{"formula": "Al₃B₂Ti", "sg": "#156", "xc": "the learned potential PET-MAD, at its own relaxed structure and not DFT's", "volume after relaxation with a machine learning potential [Å3/atom]": 12.58, "MLIP formation energy (MLIP-relaxed structures) [eV per atom]": -0.473, "MLIP energy above competing phases (MLIP-relaxed structures) [meV/atom]": 86}